DFT results

crystal; case; method; remark; AlF₃ kinetic energy perpendicular to the surface at 159.21 fs [eV]; AlF₃ kinetic energy perpendicular to the surface at 201.02 fs [eV]; AlF₃ kinetic energy perpendicular to the surface at 248.85 fs [eV]
fluorinated (1-102) surface of α-Al₂O₃, with 8.2 terminal and 8.2 bridging F per nm²; recoil ejection of AlF3 from the surface, one trajectory at a recoil energy of 9.952 eV, collective outward-normal kick to AlF₃ including bridging ligands, 3 Al-O and 4 F-Al surface bonds, Al 1.57 Å below the highest atom, 1.22 nm² cell, 0 K; r2SCAN molecular dynamics; may be off, as the trajectory didn't conserve energy well; 0.72; 0.53; 0.43